Calculated properties

LaTa7O19 (space group P-6c2) by r²SCAN -> volume 13 Å³/atom
Ni0.233Rh0.767Al (space group Pm-3m), random alloy by r²SCAN -> volume 13 Å³/atom
ordered Hg0.75Cd0.25S (space group I-42m) by r2SCAN+rVV10 -> volume 25 Å³/atom
Sc8CN3 (space group R-3m) by r²SCAN -> volume 16 Å³/atom
NiPtIrO6 (space group P-31c) by r²SCAN -> volume 11 Å³/atom
Th(HPO3)2 (space group P-3m1) by r2SCAN+rVV10 -> volume 14 Å³/atom
Ti5C4N (space group Immm) by r²SCAN -> volume 10 Å³/atom
Y6W0.75Te0.25O12 (space group R-3), disordered solid solution by r²SCAN -> volume 14 Å³/atom